{"formula": "Co2NiW", "sg": "P4/mmm", "xc": "BEEF-vdW", "frequency of the lowest Γ-point optical mode (negative values denote imaginary frequencies) [cm-1]": 130.9}
{"formula": "LaO6RbV2", "sg": "Fm-3m", "xc": "PET-OMat-S (machine-learned potential)", "frequency of the lowest Γ-point optical mode (negative values denote imaginary frequencies) [cm-1]": -604.4}
{"formula": "Mo11Cr", "sg": "Cmmm", "xc": "PET-OMat-S (machine-learned potential)", "frequency of the lowest Γ-point optical mode (negative values denote imaginary frequencies) [cm-1]": 133.8}
{"formula": "Ir6MoTa", "sg": "P-6m2", "xc": "MACE-MPA-0 (machine-learned potential)", "frequency of the lowest Γ-point optical mode (negative values denote imaginary frequencies) [cm-1]": 94.50}
{"formula": "AlAuSc2", "sg": "P4/mmm", "xc": "PET-MAD-S 1.6 (machine-learned potential)", "frequency of the lowest Γ-point optical mode (negative values denote imaginary frequencies) [cm-1]": 93.44}
{"formula": "Ni4Si4Y3", "sg": "Immm", "xc": "MACE-MPA-0 (machine-learned potential)", "frequency of the lowest Γ-point optical mode (negative values denote imaginary frequencies) [cm-1]": 80.66}
{"formula": "C8H6Se2", "sg": "P21/c", "case": "at 1.5 GPa", "xc": "r2SCAN+D3(BJ)", "frequency of the lowest Γ-point optical mode (negative values denote imaginary frequencies) [cm-1]": 43.58}
{"formula": "CMn2Si2Ti2", "sg": "I4/mmm", "xc": "GGA-PBEsol", "frequency of the lowest Γ-point optical mode (negative values denote imaginary frequencies) [cm-1]": 146.2}
{"formula": "Ag7Ga", "sg": "Pmmm", "xc": "GFN1-xTB (tight binding)", "frequency of the lowest Γ-point optical mode (negative values denote imaginary frequencies) [cm-1]": 24.54}
{"formula": "C10H2I2O2S2", "sg": "P21/c", "xc": "rVV10", "frequency of the lowest Γ-point optical mode (negative values denote imaginary frequencies) [cm-1]": 11.95}
{"formula": "Fe6Mn3Ni2Pd", "sg": "P4/mmm", "xc": "GGA-PBEsol", "remark": "doubtful", "frequency of the lowest Γ-point optical mode (negative values denote imaginary frequencies) [cm-1]": 62.72}
{"formula": "Fe3HfTa2", "sg": "P4/mmm", "xc": "GGA-PBEsol", "frequency of the lowest Γ-point optical mode (negative values denote imaginary frequencies) [cm-1]": 72.33}
{"formula": "SnGaCl5", "sg": "Immm", "xc": "SevenNet-l3i5 (machine-learned potential)", "frequency of the lowest Γ-point optical mode (negative values denote imaginary frequencies) [cm-1]": -97.29}
{"formula": "GaSc3", "sg": "Pm-3m", "xc": "SevenNet-0 (machine-learned potential)", "frequency of the lowest Γ-point optical mode (negative values denote imaginary frequencies) [cm-1]": 92.29}
{"formula": "C10H16N4O4", "sg": "P21/c", "case": "at 3 GPa", "xc": "optPBE-vdW", "frequency of the lowest Γ-point optical mode (negative values denote imaginary frequencies) [cm-1]": 21.18}
{"formula": "FeGa3Ir2", "sg": "P4/mmm", "xc": "GGA-PBEsol", "frequency of the lowest Γ-point optical mode (negative values denote imaginary frequencies) [cm-1]": 70.49}